Simulation summary

r2SCAN meta-GGA predicts that rhombohedral LaNiO₃ (R-3c, No. 167) has a ΔE_f of -2.5 eV atom⁻¹.